Computed values

| Compound | Space group | Functional | Calculated DD-RSH-CAM Eg(min. direct) − Eg(fundamental) [eV] |
|---|---|---|---|
| ZrNCl | R-3m | DD-RSH-CAM with spin-orbit coupling | 0.47 |